Crystal & Space group & Functional & T_c (isotropic Migdal–Eliashberg) [K] \\
\hline
orthorhombic Li4Si2H & Cmmm & isotropic Eliashberg theory in PBEsol & 0.0 \\
CaLaBi & I4/mmm & isotropic Eliashberg theory in PBEsol & 0.0 \\
hexagonal InTaS2 & P-6m2 & isotropic Eliashberg theory in PBEsol & 0.4 \\
tetragonal Li2Cu3Be & P4/mmm & isotropic Eliashberg theory in PBEsol & 0.0 \\
rhombohedral Li3Ga4 & R3m & isotropic Eliashberg theory in PBEsol & 0.2 \\
HfTc2Sb & Fm-3m & isotropic Eliashberg theory in PBEsol & 0.0 \\
ScZrZn2 & Fm-3m & isotropic Eliashberg theory in PBEsol & 0.5 \\
rhombohedral Lu3ScPb2Te2 & R3m & isotropic Eliashberg theory in PBEsol & 0.0 \\
La2Ga2Te & P63/mmc & isotropic Eliashberg theory in PBEsol & 0.0 \\
YSn4As5 & I4/m & isotropic Eliashberg theory in r2SCAN & 2.0 \\
tetragonal LiZr2MoIn2 & P4/mmm & isotropic Eliashberg theory in PBEsol & 5.7 \\
cubic Li3Cu & Pm-3m & isotropic Eliashberg theory in PBEsol & 0.4 \\
trigonal TaWC & P3m1 & isotropic Eliashberg theory in PBEsol & 0.0 \\
orthorhombic In3SbTe2 & Immm & isotropic Eliashberg theory in PBEsol & 0.2 \\
CaPtBi & F-43m & isotropic Eliashberg theory in PBEsol & 0.4 \\
tetragonal TbSc4S5 & I4/m & isotropic Eliashberg theory in r2SCAN & 9.2 \\